Q: What does DFT (PBEsol) give for Ti4V20W11Ag5 (P4/mmm)?
A: The incompressibility is 188 GPa.

Q: What does r2SCAN, at 300 K with vibrations give for LiCuSi2B12 (Pc)?
A: The mean atomic volume at room temperature (r²SCAN, lattice vibrations included) is 8.97 A^3/atom.

Task: estimate the r2SCAN+U+rVV10 result for the (10-1) facet of Ni(NO3)2 (C2/c, #15).
Answer: specific surface energy 0.39 J m-2

Task: estimate the r2SCAN meta-GGA result for KB5C (P4/nmm, #129).
Answer: shear modulus G 131 GPa and Young's modulus E 307 GPa

Task: estimate the r2SCAN meta-GGA result for a neutral N vacancy in Hf5CN4 (R-3m).
Answer: vacancy-induced Δμ_tot 0.00 μ_B

Task: estimate the r2SCAN meta-GGA result for FeGaB (Pmma, #51).
Answer: volume per atom 10.9 A^3/atom

Task: estimate the r2SCAN meta-GGA result for Ba3Nb9O14Br (P4mm, #99).
Answer: calculated density 6.58 g/cm^3, energy of cohesion 6.51 eV atom⁻¹ and DOS(EF) 0.168 per eV per atom

Task: estimate the r2SCAN+rVV10 result for Ba2HfTe4 (Pbam, #55).
Answer: heat of formation -1.55 eV atom⁻¹

Experimentally, MgH2 (P42/mnm) has a formation enthalpy of -75.3 kJ/mol (298.15 K).
Q: What does r2SCAN+rVV10 give for MgH2 (P-3m1, #164)?
A: The heat of formation is -0.20 eV atom⁻¹.

Task: estimate the r2SCAN meta-GGA result for YRhMoO6 (P-31c, #163).
Answer: calculated density 5.72 g/cm^3, decomposition energy ΔEd (compound minus competing phases) 81 meV atom⁻¹ and energy of cohesion 5.84 eV atom⁻¹

Task: estimate the r2SCAN meta-GGA result for Ru4GaAl4Ge (P4mm, #99).
Answer: total magnetic moment per atom 0.00 μB per atom

Experimentally, Mg0.5Zn0.5O (alloy) has a band gap of 4.5 eV (film).
Task: estimate the G0W0 with the Bethe-Salpeter equation (from r2SCAN) result for MgZnO2 (Pna21).
Answer: computed optical bandgap at the G0W0/BSE level 4.39 eV, lowest G₀W₀-BSE excitation energy at Q = 0 4.39 eV and computed excitonic binding energy entering the optical bandgap 0.35 eV

Q: What does r2SCAN meta-GGA give for the (11-23) facet of Zn8Al8BiAs7S8 (R3m, #160)?
A: The specific surface energy is 0.74 J m-2.

Task: estimate the HSE06 hybrid DFT result for LuSc(BO3)2 (R-3, #148).
Answer: computed smallest direct gap 6.59 eV and computed fundamental gap including spin–orbit effects 6.58 eV

Task: estimate the HSE06 hybrid DFT result for Mg5Zn3O8 (P4/mmm).
Answer: computed VBM–CBM gap 3.92 eV

Q: What does r2SCAN meta-GGA give for the (100) surface of rock-salt HfN (Fm-3m)?
A: The r2SCAN E_ads(H2O, molecular) is -0.84 eV.